Calculated properties

YInH₆O₆ (space group P6̄) / DFT (PBE) (remark: doubtful: it includes the strain energy of another functional's geometry) / ΔH_mix relative to YH₃O₃ (P63/m) and InH₃O₃ (P63/m): 23.44 meV/atom